Computed values

r2SCAN+U shifted to the HSE06 gap run on RbTl2WF6 (space group C2/m) finished: static index of refraction (electronic only) = 1.75, electronic dielectric constant = 3.06, index of refraction at 589 nm = 1.80, birefringence in the long-wavelength limit = 0.024, refractive-index anisotropy at 589 nm = 0.043, direct absorption edge (α = 1 μm⁻¹) = 2.88 eV
r2SCAN shifted to the HSE06 gap run on Sr2MgRhO6 (space group I4/m) finished: static index of refraction (electronic only) = 2.96, electronic dielectric constant = 8.76, index of refraction at 589 nm = 2.17, birefringence in the long-wavelength limit = 0.053, refractive-index anisotropy at 589 nm = 0.602, direct absorption edge (α = 1 μm⁻¹) = 1.34 eV
r2SCAN+rVV10 shifted to the HSE06 gap run on Ba2Cd2O2TeS (space group P3m1) finished: static index of refraction (electronic only) = 2.25, electronic dielectric constant = 5.08, index of refraction at 589 nm = 2.39, birefringence in the long-wavelength limit = 0.136, refractive-index anisotropy at 589 nm = 0.165, direct absorption edge (α = 1 μm⁻¹) = 2.79 eV
r2SCAN shifted to the HSE06 gap run on Na2P3 (space group Fmmm) finished: static index of refraction (electronic only) = 2.91, electronic dielectric constant = 8.44, index of refraction at 589 nm = 3.14, birefringence in the long-wavelength limit = 1.052, refractive-index anisotropy at 589 nm = 1.345, direct absorption edge (α = 1 μm⁻¹) = 1.34 eV